crystal & symmetry & system & theory & remark & result \\
\hline
Y3GeTe2 & P-3m1 & (10-10) surface, 11.0 Å film & PBEsol & - & surface energy σ 1.17 J/m² \\
SrIn$_{5}$(11-20) surface & P6/mmm & 10.3 Å film & PBEsol & - & surface energy σ 0.59 J/m² \\
Sc$_{3}$Ir$_{2}$CoSn$_{3}$ & P-62m & Zr on the Sc site, 1 in 9 & HSE06 & - & energy of substitution -0.03 eV \\
Au$_{2}$CuZn$_{4}$(0001) surface & R-3m & 13.6 Å film & WC & doubtful: it includes the strain energy of another functional's geometry & surface energy σ 0.90 J/m² \\
Ga$_{2}$S$_{3}$ & Cm & Zn on the Ga site (site 4 of 4), 1 in 12 & LDA & doubtful & total magnetic moment per cell 0.285 Bohr magnetons; largest local magnetic moment (spin contribution) 0.053 Bohr magnetons \\
orthorhombic TlCO2H & #52 & (001) surface, slab thickness = 11.7 Å & r²SCAN & - & calculated electronic band gap 3.36 eV \\
BaCoSi & P4/nmm & - & PBEsol & - & bulk modulus K 29 GPa \\
ordered Cd$_{0.5}$Hg$_{0.5}$S$_{0.5}$Se$_{0.5}$ & Cm & As on the S site (site 1 of 4), 1 in 8 & MACE-MPA-0+D3(BJ) (machine-learned potential) & - & energy of substitution 1.32 eV \\
Ca$_{2}$Rh(101) surface & I4/mcm & 6.9 Å film & HSE06 & - & electron work function 3.02 eV \\
ordered Hf$_{2}$BiAs$_{0.5}$P$_{0.5}$ & P-3m1 & neutral native P interstitial, 32-atom cell & LDA & - & mean density of states in a window of roughly ±0.4 eV centred on E$_{F}$ 0.352 states/eV per atom \\
AlSbSe$_{4}$ & C2/m & neutral Al-site vacancy, 36-atom cell & r²SCAN+D3(BJ)-ATM & - & mean density of states in a window of roughly ±0.4 eV centred on E$_{F}$ 0.274 states/eV per atom \\
scheelite-type BaWO$_{4}$ & - & Ca on the Ba site, 1 in 4 & LDA & - & calculated widest gap in the density of states around E$_{F}$ 4.461 eV; calculated E$_{LUMO}$ − E$_{HOMO}$ 4.461 eV \\
Ti$_{4}$Mo$_{3}$Al$_{9}$ & P4/mmm & neutral Ti-site vacancy (site 2 of 3), 32-atom cell & r²SCAN & - & mean density of states in a window of roughly ±0.4 eV centred on E$_{F}$ 0.587 states/eV per atom \\
ordered Hf$_{0.8}$Zr$_{0.2}$S$_{0.2}$Te$_{1.8}$ & Cm & - & r²SCAN+D3(BJ)-ATM & - & mean density of states in a window of roughly ±0.4 eV centred on E$_{F}$ 0.192 states/eV per atom \\
tetragonal SrTiO3 & I4/mcm & Mo substituting for Ti, 1 in 8 & r²SCAN & - & total magnetic moment per cell 2 Bohr magnetons; largest local magnetic moment (spin contribution) 0.936 Bohr magnetons \\
Mn$_{2}$CoNi$_{12}$ & C2/m & - & MEAM (force field) & - & volume per atom 11.1 A^3/atom \\
K3BP2 & C2/c & (110) surface, 12.3 Å film & HSE06 & - & VBM depth below vacuum 3.17 eV \\
CoAl$_{6}$Ge$_{2}$ & P31m & neutral antisite Al on the Ge sublattice, 27-atom cell & HSE06 & - & mean density of states in a window of roughly ±0.4 eV centred on E$_{F}$ 0.195 states/eV per atom \\
BaBi$_{2}$O$_{6}$(11-20) surface & P-31m & 5.6 Å film & LDA & - & surface energy σ 0.99 J/m² \\
ordered Zr$_{0.5}$Ti$_{0.5}$Se$_{2}$ & P2/m & Bi on the Se site (next to 2 Ti and 1 Zr), 12.5% Bi & HSE06+D3(BJ) & - & mean density of states in a window of roughly ±0.4 eV centred on E$_{F}$ 0.296 states/eV per atom \\
ordered GaP$_{0.5}$As$_{0.25}$Sb$_{0.25}$ & Pm & neutral antisite Sb on the As sublattice, 32-atom cell, from the pure elements & BEEF-vdW & - & defect formation energy 0.60 eV \\
TiNb$_{2}$Si$_{3}$Ge$_{3}$ & C2 & - & HSE06 & - & volume per atom 15.0 A^3/atom \\
CsSnGaF$_{6}$ & P1 & neutral native F interstitial, 27-atom cell & r²SCAN & - & total magnetic moment per cell 1 Bohr magnetons \\
MgRh$_{2}$ & Fd-3m & In on the Mg site, 1 in 8 & MS0 & doubtful: it includes the strain energy of another functional's geometry & energy of substitution 0.54 eV \\